When the reaction Si-Si + H2O → Si-OH + H-Si of one molecule with one Si-Si bond in Si$_{52}$N$_{56}$H$_{16}$ supercell representing Si-rich amorphous SiN:H with 13 at% H (representative site, bond length 2.5 Å, first shell of attacked Si: 3 N + 1 Si, first shell of leaving Si: 3 N + 1 Si at 81°, 109°, 133° to the bond) is calculated with transition-state theory on r2SCAN+rVV10 (remark: not checked against measurements; the glass is a bond-switching model; the attacked bond doesn't fully break; no tunnelling or back reaction), the log10 of the prefactor in s⁻¹ (including the zero-point term, 900 °C) is 11.9.

We ran transition-state theory on r2SCAN+rVV10 on the reaction Si-CH3 + HCl → Si-Cl + CH4 of one molecule with one Si-CH3 bond in organosilicate glass (SiCOH) with one methyl group to each Si (modelled as Si22C22O33H66) (at one 1.84 Å bond picked as typical, with the attacked Si bonded to 3 O and 1 C, and the leaving C to 3 H and 1 Si at angles of 109°, 112° and 112° to the bond) (remark: not checked against measurements; the glass is a bond-switching model; no tunnelling or back reaction) and found that its log10 of the prefactor in s⁻¹ (including the zero-point term, 900 °C) is 12.3.

When the reaction Si-C + H2 → Si-H + H-C of one molecule with one Si-C bond in H-containing amorphous SiOCN (11 at.% H, simulated as Si$_{40}$O$_{40}$N$_{18}$C$_{10}$H$_{14}$) (at one 1.93 Å bond picked as typical, with the attacked Si bonded to 1 O, 1 N and 2 C, and the leaving C to 4 Si at angles of 102°, 107° and 113° to the bond) is calculated with transition-state theory on r2SCAN+rVV10 (remark: not checked against measurements; the glass is a bond-switching model; other bonds change too; no tunnelling or back reaction), the log10 of the prefactor in s⁻¹ (including the zero-point term, 25 °C) is 13.8, the log10 of the rate constant in s⁻¹ (once the molecule is beside the bond, 400 °C) is 6.0, the log10 of the rate per bond in s⁻¹ (in equilibrium with the gas at 1 bar, 400 °C) is -15.1, the log10 of the prefactor in s⁻¹ (including the zero-point term, 400 °C) is 13.3, the log10 of the rate constant in s⁻¹ (once the molecule is beside the bond, 900 °C) is 8.9 and the log10 of the rate per bond in s⁻¹ (in equilibrium with the gas at 1 bar, 900 °C) is -6.0.

We ran transition-state theory on r2SCAN+rVV10 on the reaction Si-O + HCl → Si-Cl + H-O of one molecule with one Si-O bond in H-free amorphous silicon oxycarbide with 9 at.% C (Si$_{42}$C$_{10}$O$_{64}$ model) (attack at Si bearing 3 O and 1 C, leaving O attached to 2 Si with a bond angle of 125°, at one 1.68 Å bond selected for a low-energy product) (remark: not checked against measurements; the glass is a bond-switching model; no tunnelling or back reaction) and found that its log10 of the prefactor in s⁻¹ (including the zero-point term, 25 °C) is 12.4, its log10 of the rate constant in s⁻¹ (once the molecule is beside the bond, 400 °C) is 6.6, its log10 of the rate per bond in s⁻¹ (in equilibrium with the gas at 1 bar, 400 °C) is 3.7, its log10 of the prefactor in s⁻¹ (including the zero-point term, 400 °C) is 11.9, its log10 of the rate constant in s⁻¹ (once the molecule is beside the bond, 900 °C) is 8.7 and its log10 of the rate per bond in s⁻¹ (in equilibrium with the gas at 1 bar, 900 °C) is 4.6.

We ran transition-state theory on r2SCAN+rVV10 on the reaction B-N + H2 → B-H + H-N of one molecule with one B-N bond in amorphous SiBCN with 8% H (modelled as Si28B24N54C8H10) (at one 1.46 Å bond picked as typical, with the attacked B bonded to 2 N and 1 C, and the leaving N to 2 B and 1 Si at angles of 113° and 137° to the bond) (remark: not checked against measurements; the glass is a bond-switching model; other bonds change too; no tunnelling or back reaction) and found that its log10 of the prefactor in s⁻¹ (including the zero-point term, 25 °C) is 8.8, its log10 of the prefactor in s⁻¹ (including the zero-point term, 400 °C) is 9.2 and its log10 of the prefactor in s⁻¹ (including the zero-point term, 900 °C) is 9.2.

We ran transition-state theory on r2SCAN+rVV10 on the reaction Si-Si + HF → Si-F + H-Si of one molecule with one Si-Si bond in non-crystalline SiOₓ of composition x = 1.75 (Si$_{40}$O$_{70}$ cell) (representative site, bond length 2.32 Å, first shell of attacked Si: 3 O + 1 Si, first shell of leaving Si: 2 O + 2 Si at 106°, 106°, 117° to the bond) (remark: not checked against measurements; the glass is a bond-switching model; other bonds change too; no tunnelling or back reaction) and found that its log10 of the prefactor in s⁻¹ (including the zero-point term, 25 °C) is 14.5, its log10 of the rate constant in s⁻¹ (once the molecule is beside the bond, 400 °C) is -0.4, its log10 of the rate per bond in s⁻¹ (in equilibrium with the gas at 1 bar, 400 °C) is -7.5, its log10 of the prefactor in s⁻¹ (including the zero-point term, 400 °C) is 13.5, its log10 of the rate constant in s⁻¹ (once the molecule is beside the bond, 900 °C) is 5.3 and its log10 of the rate per bond in s⁻¹ (in equilibrium with the gas at 1 bar, 900 °C) is -1.8.

We ran transition-state theory on r2SCAN+rVV10 on the reaction Ta-O + HF → Ta-F + H-O of one molecule with one Ta-O bond in amorphous Ta2O5 (at one 2.07 Å bond picked as typical, with the attacked Ta bonded to 6 O, and the leaving O to 3 Ta at angles of 106° and 106° to the bond) (remark: not checked against measurements; a learned potential made the glass; other bonds change too; the attacked bond doesn't fully break; a higher saddle may lie on the way; no tunnelling or back reaction) and found that its log10 of the prefactor in s⁻¹ (including the zero-point term, 25 °C) is 14.1, its log10 of the prefactor in s⁻¹ (including the zero-point term, 400 °C) is 13.2 and its log10 of the prefactor in s⁻¹ (including the zero-point term, 900 °C) is 13.0.

When the reaction Si-O + H2O → Si-OH + H-O of one molecule with one Si-O bond in amorphous MgSiO3 (at one 1.55 Å bond picked for a low transition state, with the attacked Si bonded to 4 O, and the leaving O to 1 Si and 1 Mg at an angle of 151° to the bond) is calculated with transition-state theory on r2SCAN+rVV10 (remark: not checked against measurements; a learned potential made the glass; other bonds change too; includes the molecule's move from another atom, where it may react more easily; rough, as the saddle's unstable mode wasn't resolved; the attacked bond doesn't fully break; no tunnelling or back reaction), the log10 of the prefactor in s⁻¹ (including the zero-point term, 25 °C) is 13.5, the log10 of the prefactor in s⁻¹ (including the zero-point term, 400 °C) is 13.4 and the log10 of the prefactor in s⁻¹ (including the zero-point term, 900 °C) is 13.4.

We ran transition-state theory on r2SCAN+rVV10 on the reaction Si-N + HBr → Si-Br + H-N of one molecule with one Si-N bond in hydrogenated amorphous silicon carbonitride (SiCN:H) with 39% H (modelled as Si36N22C28H54) (at one 1.77 Å bond picked for a low transition state, with the attacked Si bonded to 1 H, 1 N and 2 C, and the leaving N to 1 H and 2 Si at angles of 114° and 121° to the bond) (remark: not checked against measurements; the glass is a bond-switching model; the highest of 2 saddles; no tunnelling or back reaction) and found that its log10 of the prefactor in s⁻¹ (including the zero-point term, 25 °C) is 10.9, its log10 of the rate constant in s⁻¹ (once the molecule is beside the bond, 400 °C) is 8.4, its log10 of the rate per bond in s⁻¹ (in equilibrium with the gas at 1 bar, 400 °C) is 5.2, its log10 of the prefactor in s⁻¹ (including the zero-point term, 400 °C) is 10.7, its log10 of the rate constant in s⁻¹ (once the molecule is beside the bond, 900 °C) is 9.2 and its log10 of the rate per bond in s⁻¹ (in equilibrium with the gas at 1 bar, 900 °C) is 5.1.

When the reaction Si-CH3 + H2S → Si-SH + CH4 of one molecule with one Si-CH3 bond in organosilicate glass (SiCOH) with CH3/Si = 2/3 (Si$_{27}$C$_{18}$O$_{45}$H$_{54}$ model) (for one representative 1.85 Å Si–C bond, attacked Si coordinated by 3 O and 1 C, leaving C by 3 H and 1 Si, at 108°, 112° and 113° to the breaking bond) is calculated with transition-state theory on r2SCAN+rVV10 (remark: not checked against measurements; the glass is a bond-switching model; no tunnelling or back reaction), the log10 of the prefactor in s⁻¹ (including the zero-point term, 25 °C) is 12.0, the log10 of the rate constant in s⁻¹ (once the molecule is beside the bond, 400 °C) is -7.8, the log10 of the rate per bond in s⁻¹ (in equilibrium with the gas at 1 bar, 400 °C) is -13.0, the log10 of the prefactor in s⁻¹ (including the zero-point term, 400 °C) is 11.8, the log10 of the rate constant in s⁻¹ (once the molecule is beside the bond, 900 °C) is 0.5 and the log10 of the rate per bond in s⁻¹ (in equilibrium with the gas at 1 bar, 900 °C) is -5.3.

When the reaction B-O + HF → B-F + H-O of one molecule with one B-O bond in Si$_{30}$B$_8$O$_{72}$ glass (a borosilicate with cation ratio B:Si = 4:15) (one representative 1.36 Å B–O bond in a 145° B–O–Si linkage, with 3 O ligands on the attacked B and 1 B and 1 Si on the leaving O) is calculated with transition-state theory on r2SCAN+rVV10 (remark: not checked against measurements; the glass is a bond-switching model; the attacked bond doesn't fully break; no tunnelling or back reaction), the log10 of the prefactor in s⁻¹ (including the zero-point term, 25 °C) is 13.5, the log10 of the rate constant in s⁻¹ (once the molecule is beside the bond, 400 °C) is 4.5, the log10 of the rate per bond in s⁻¹ (in equilibrium with the gas at 1 bar, 400 °C) is 1.0, the log10 of the prefactor in s⁻¹ (including the zero-point term, 400 °C) is 12.6, the log10 of the rate constant in s⁻¹ (once the molecule is beside the bond, 900 °C) is 7.7 and the log10 of the rate per bond in s⁻¹ (in equilibrium with the gas at 1 bar, 900 °C) is 3.0.

When the reaction Si-O + H2O → Si-OH + H-O of one molecule with one Si-O bond in non-crystalline SiOₓ of composition x = 1.5 (Si$_{44}$O$_{66}$ cell) (single typical site: bond length 1.63 Å, Si under attack with 4 O neighbors, departing O with 2 Si neighbors and a bond angle of 156°) is calculated with transition-state theory on r2SCAN+rVV10 (remark: not checked against measurements; the glass is a bond-switching model; no tunnelling or back reaction), the log10 of the prefactor in s⁻¹ (including the zero-point term, 25 °C) is 12.9, the log10 of the rate constant in s⁻¹ (once the molecule is beside the bond, 400 °C) is -1.3, the log10 of the rate per bond in s⁻¹ (in equilibrium with the gas at 1 bar, 400 °C) is -5.1, the log10 of the prefactor in s⁻¹ (including the zero-point term, 400 °C) is 11.9, the log10 of the rate constant in s⁻¹ (once the molecule is beside the bond, 900 °C) is 4.0 and the log10 of the rate per bond in s⁻¹ (in equilibrium with the gas at 1 bar, 900 °C) is -0.8.